{"formula": "elementary step CHCCHCC* → CHCC* + CHC* over the Al/Ir termination of IrAl(110) after deposition of 15.6 Al atoms per nm²", "case": "supercell area of 1.02 nm²", "xc": "r2SCAN+rVV10//rev-vdW-DF2", "remark": "the same calculation in rev-vdW-DF2 missed its lab check on clean surfaces' barriers; the surface itself rearranges; the barrier may be too high, as the path starts above the reactants' lowest state; the products may have a lower form, or attract", "activation energy of the reverse reaction from the separately adsorbed products [eV]": 0.63}
{"formula": "the reaction SiH* → H* + Si* on Ru(0001) precovered with 11.8 F per nm²", "case": "1.02 nm² cell", "xc": "r2SCAN+rVV10//rev-vdW-DF2", "remark": "the same calculation in rev-vdW-DF2 missed its lab check on clean surfaces' barriers; only an estimate, as no saddle converged", "activation energy of the reverse reaction from the separately adsorbed products [eV]": 0.18}
{"formula": "reaction SiH₂Cl₂* → SiH₂Cl* + Cl* on Si-terminated CoSi₂(111) precovered with 9.0 Cl per nm²", "case": "supercell area of 1.12 nm²", "xc": "RPBE//rev-vdW-DF2", "remark": "the surface itself rearranges; the layer rearranges into a higher form than its reference, and a lower one may exist; the barrier may be too high, as the path starts above the reactants' lowest state; may include a further rebuilding of the surface", "activation energy of the reverse reaction from the separately adsorbed products [eV]": 1.98}
{"formula": "reaction SiH₂I₂* → SiHI₂* + H* on Si-terminated tetragonal MoSi₂(112) precovered with 1.8 C₆H₆ per nm²", "case": "supercell area of 1.65 nm²", "xc": "rev-vdW-DF2", "remark": "this method missed its lab check on clean surfaces' barriers; an adsorbed state may be short-lived", "activation energy of the reverse reaction from the separately adsorbed products [eV]": 1.23}
{"formula": "SiH₂Cl₂* → SiHCl₂* + H* on Ni/Si-terminated NiSi(111) with 8.6 preadsorbed CO per nm²", "case": "supercell area of 1.16 nm²", "xc": "rev-vdW-DF2", "remark": "this method missed its lab check on clean surfaces' barriers; the layer rearranges into a higher form than its reference, and a lower one may exist; the surface itself rearranges; the barrier may be too high, as the path starts above the reactants' lowest state", "activation energy of the reverse reaction from the separately adsorbed products [eV]": 1.54}
{"formula": "the reaction SiH3Cl* → SiH2Cl* + H* on Si-terminated C54-TiSi2(111) precovered with 5.9 I per nm²", "case": "1.36 nm² cell", "xc": "optB88-vdW//rev-vdW-DF2", "remark": "the same calculation in rev-vdW-DF2 missed its lab check on clean surfaces' barriers; the surface itself rearranges; the layer has a lower arrangement that the search missed; the saddle has no imaginary mode on a rigid slab; the layer rearranges into a higher form than its reference, and a lower one may exist", "activation energy of the reverse reaction from the separately adsorbed products [eV]": 0.50}
{"formula": "reaction H2O* + O* → 2 OH* on Si-terminated NbSi2(10-12) precovered with 13.7 O per nm²", "case": "supercell area of 1.53 nm²", "xc": "r2SCAN+rVV10//rev-vdW-DF2", "remark": "the same calculation in rev-vdW-DF2 missed its lab check on clean surfaces' barriers; the surface itself rearranges; the layer has a lower arrangement that the search missed; the layer rearranges into a higher form than its reference, and a lower one may exist; may include a further rebuilding of the surface; the barrier may be too low, as DFT didn't follow the whole path", "activation energy of the reverse reaction from the separately adsorbed products [eV]": 2.96}
{"formula": "reaction SiH2Cl2* → SiHCl2* + H* on Si-terminated IrSi(011) (axes b < a < c) precovered with 4.4 PF3 per nm²", "case": "supercell area of 1.57 nm²", "xc": "RPBE//rev-vdW-DF2", "activation energy of the reverse reaction from the separately adsorbed products [eV]": 0.63, "transition-state energy relative to the gas-phase reactant [eV]": 1.76, "transition-state energy relative to that on the clean surface, both referenced to the gas phase [eV]": 1.39}
{"formula": "Si₂H₆* scission to SiH₃SiH₂* + H* over Ni-terminated δ-phase Ni₂Si (100) (lattice axes b < a < c) carrying 2.9 preadsorbed CH₂CHCH₂ per nm²", "case": "supercell area of 1.05 nm²", "xc": "r2SCAN+rVV10//rev-vdW-DF2", "remark": "the same calculation in rev-vdW-DF2 missed its lab check on clean surfaces' barriers; the layer rearranges into a higher form than its reference, and a lower one may exist; an adsorbate has partly split", "activation energy of the reverse reaction from the separately adsorbed products [eV]": 0.26}
{"formula": "reaction Al(CH3)3* → Al(CH3)2* + CH3* on Al-terminated RuAl(100) precovered with 1.9 dmbd per nm²", "case": "1.61 nm² cell, dmbd: 2,3-dimethylbutadiene", "xc": "RPBE//rev-vdW-DF2", "remark": "the program warned about an electronic state", "activation energy of the reverse reaction from the separately adsorbed products [eV]": 1.06}
{"formula": "SiH₂Cl₂* → SiHCl₂* + H* on CoSi(100) (Co/Si-terminated) with 3.2 nm⁻² of preadsorbed N,N'-dimethylacetamidinate", "case": "1.56 nm² cell, Me-amd: N,N'-dimethylacetamidinate", "xc": "r2SCAN+rVV10//rev-vdW-DF2", "remark": "the same calculation in rev-vdW-DF2 missed its lab check on clean surfaces' barriers; the layer rearranges into a lower form than its reference; the layer has a lower arrangement that the search missed; only an estimate, as no saddle converged; the slab's lower magnetic state isn't used; the top lies below the separated reactants or products", "activation energy of the reverse reaction from the separately adsorbed products [eV]": 0.45}
{"formula": "reaction AlH(CH3)2* → Al(CH3)2* + H* on Al-terminated γ-TiAl(110) precovered with 4.4 N(CH3)2 per nm²", "case": "supercell area of 1.37 nm²", "xc": "rev-vdW-DF2", "remark": "this method missed its lab check on clean surfaces' barriers; the layer rearranges into a higher form than its reference, and a lower one may exist", "activation energy of the reverse reaction from the separately adsorbed products [eV]": 0.98, "transition-state energy relative to the gas-phase reactant [eV]": -0.74, "transition-state energy relative to that on the clean surface, both referenced to the gas phase [eV]": 0.81}
{"formula": "SiH₃Cl* dissociation into SiH₃* and Cl* on Si-terminated TaSi₂(101̄2) with 6.5 preadsorbed I atoms per nm²", "case": "supercell area of 1.53 nm²", "xc": "r2SCAN+rVV10//rev-vdW-DF2", "remark": "the same calculation in rev-vdW-DF2 missed its lab check on clean surfaces' barriers; the surface itself rearranges; the layer rearranges into a higher form than its reference, and a lower one may exist; an adsorbed state may be short-lived; the barrier may be far too high, as the path may not begin at the reactant's lowest pose; the search may have missed a lower arrangement of the layer", "activation energy of the reverse reaction from the separately adsorbed products [eV]": 0.87}
{"formula": "reaction W(cyclo[CCHCHCHCHCH])* → W* + cyclo[CCHCHCHCHCH]* on Si-terminated tetragonal WSi2(112) precovered with 14.5 Si per nm²", "case": "supercell area of 1.24 nm²", "xc": "rev-vdW-DF2", "remark": "this method missed its lab check on clean surfaces' barriers; an adsorbed state may be short-lived; the surface itself rearranges; the layer rearranges into a lower form than its reference; the search may have missed a lower arrangement of the layer", "activation energy of the reverse reaction from the separately adsorbed products [eV]": 0.98}
{"formula": "elementary step SiF₄* → SiF₃* + F* on RuSi(110) (CsCl structure, Ru/Si termination) precovered with 14.4 Si nm⁻²", "case": "supercell area of 0.97 nm²", "xc": "optB88-vdW//rev-vdW-DF2", "remark": "the same calculation in rev-vdW-DF2 missed its lab check on clean surfaces' barriers; the surface itself rearranges", "activation energy of the reverse reaction from the separately adsorbed products [eV]": 1.28}
{"formula": "the reaction CO* → C* + O* on Mo(110) precovered with 8.9 Cl per nm²", "case": "1.12 nm² cell", "xc": "rev-vdW-DF2", "remark": "this method missed its lab check on clean surfaces' barriers; the surface itself rearranges; the layer rearranges into a higher form than its reference, and a lower one may exist; the barrier may be too high, as the path starts above the reactants' lowest state", "activation energy of the reverse reaction from the separately adsorbed products [eV]": 2.79}
{"formula": "MoF* → Mo* + F* bond scission on Si-terminated Mo₃Si (110) pre-covered with 14.8 Si nm⁻²", "case": "supercell area of 1.35 nm²", "xc": "RPBE//rev-vdW-DF2", "remark": "the surface itself rearranges; the layer rearranges into a higher form than its reference, and a lower one may exist; an adsorbed state may be short-lived; the layer has a lower arrangement that the search missed; the barrier may be too high, as the path starts above the reactants' lowest state; the saddle has no imaginary mode on a rigid slab; a lower path, on which other bonds change too, may exist", "activation energy of the reverse reaction from the separately adsorbed products [eV]": 0.85}
{"formula": "HCOOH* dissociation into HCO* and OH* on Rh(211) with 9.4 preadsorbed CO per nm²", "case": "supercell area of 1.07 nm²", "xc": "RPBE//rev-vdW-DF2", "activation energy of the reverse reaction from the separately adsorbed products [eV]": 1.45, "transition-state energy relative to the gas-phase reactant [eV]": 2.87, "transition-state energy relative to that on the clean surface, both referenced to the gas phase [eV]": 2.35}